Computed values

At the r2SCAN, harmonic level, lithium yttrium zinc nitride (LiYZnN2) (space group P3m1) (element: Zn) shows an RMS displacement of Zn along one axis at 298 K (r2SCAN) of 0.077 angstrom.